Simulation summary

BEEF-vdW run on V3Cu (Pm-3n) finished: density of states within about 0.2 eV of the Fermi level = 1.599 states/eV per atom, spin polarisation near the Fermi level = 17.52 %, largest spin moment on one atom = 0.244 μB
HSE12s run on Ti₂WAl₅ (Pmmm) finished: volume = 15.4 Å³ per atom
r2SCAN run on L10 PdCu finished: density = 10.63 g/cm³, mean distance to the nearest neighbour = 2.584 Å, lattice constant a = 2.983 Å, lattice constant c = 2.985 Å, shortest distance from Pd to another atom = 2.584 Å
GFN1-xTB (tight binding) run on 3R-tungsten diselenide, under biaxial strain of -0.5% in the (0001) plane (remark: doubtful: it relaxed to a cell whose proportions differ from the given one's by over 8%) finished: energy relative to the unstrained cell = 0.612 meV/atom, mean in-plane stress, positive in tension = -1.041 GPa
rigid-ion Morse (force field) run on Sr2GeO4 (P21/m) finished: volume = 16.8 Å³ per atom
HSE06 run on SrAu₅ (P6/mmm), using the SrPt₅ cell parameters finished: density of states within about 0.2 eV of the Fermi level = 0.306 states/eV per atom
HSE06 run on Ca₄Bi₆O₁₃ (Amm2) finished: formation energy = -1.80 eV per atom
TPSS run on ScRh₂NiB (P4/mmm), under biaxial strain of -3% in the (110) plane finished: density of states within about 0.2 eV of the Fermi level = 0.057 states/eV per atom
LDA run on ordered AlAs₀.₂₅Sb₀.₇₅ (I-42m) finished: volume = 26.7 Å³ per atom
PBEsol run on ZnHg3Te4 (Amm2) (remark: without LO-TO splitting) finished: highest zone-center phonon frequency = 160 cm⁻¹
r²SCAN+D3(BJ) run on nitrogen (C222₁), under 3 GPa pressure (remark: doubtful: two programs disagree under rVV10) finished: lowest optical phonon at the zone centre (negative if imaginary) = 82.74 cm⁻¹
r²SCAN+SOC run on ZrTi₂ZnIn₂ (I4/mmm) finished: volume = 18.7 Å³ per atom
r2SCAN run on Y₃PdHg₂ (P-3m1) finished: formation energy = -0.69 eV per atom
PBEsol run on Zr₃RhNi₂ (P4/mmm) finished: formation energy = -0.49 eV per atom
HSE06 run on Ca₂MgTe₃ (P-3m1) finished: calculated smallest direct gap = 3.193 eV
PBEsol run on LaYCu₂In₆ (Amm2) finished: density of states within about 0.4 eV of the Fermi level = 0.310 states/eV per atom, highest zone-centre vibration of the computed cell = 241.8 cm⁻¹, energy of mixing from LaCuIn3 and YCuIn3 in the I4mm structure = 3.844 meV/atom